Calculated properties

[r2SCAN+rVV10] TiGeTe₆ [#12], (201̄) surface, Te-terminated, with Te and Te beneath, from the bulk band edges: electron affinity = 4.50 eV
[DFT-r2SCAN] Ba3LaIrO6 [R-3c], (10-11) surface, ending in half a plane of Ir over O, from the bulk band edges: electron affinity = 1.37 eV
[DFT-HSE06] SrLaCuSe₃ [#63], (010) surface, terminated by a half-occupied layer of Sr, with 2 Se beneath, from the bulk band edges: electron affinity = 1.87 eV
[DFT-r2SCAN] Ca₄Ta₂O₉ [#14], (102̄) surface, CaO-terminated, with 2 O beneath, from the bulk band edges: electron affinity = 1.13 eV